{"compound": "monolayer MoS₂ with 8.6 H per nm² added", "system": "recoil ejection of H2S from the surface, 0.1942 eV center-of-mass recoil of H₂S along the outward normal, with its S atom 0.66 Å below the highest atom and 1 S-Mo bond to the substrate, cell area 1.40 nm², T = 0 K, one trajectory", "method": "r2SCAN molecular dynamics", "H₂S kinetic energy perpendicular to the surface at 57.99 fs [eV]": 0.09, "H₂S kinetic energy perpendicular to the surface at 130.59 fs [eV]": 0.10, "H₂S kinetic energy perpendicular to the surface at 185.59 fs [eV]": 0.23, "H₂S kinetic energy perpendicular to the surface at 225.19 fs [eV]": 0.33, "H₂S kinetic energy perpendicular to the surface at 260.39 fs [eV]": 0.35, "H₂S kinetic energy perpendicular to the surface at 297.79 fs [eV]": 0.33}